a-InGaZnO$_4$ at a low density of 4.75 g/cm³, O atom (bonded to 1 In and 2 Zn; 1.72 Å from the defect) at interstitial H (charge -1; as a hydroxyl; nearest metals Zn at 2.6 Å, In at 2.8 Å, In at 2.8 Å, Zn at 2.9 Å and Zn at 3.1 Å) by r²SCAN (remark: such values missed their lab check; a learned potential made the glass; it may ionize in a larger cell; metals trap two of the electrons, and in HSE06 such forms are almost never as stable as charge +1) → electric quadrupole coupling constant C_Q of the O-17 nucleus 3.16 MHz, asymmetry η$_Q$ of the quadrupole coupling tensor 0.11